ScSbSe₃ (space group #160) by r²SCAN+rVV10 → volume 25.5 Å³/atom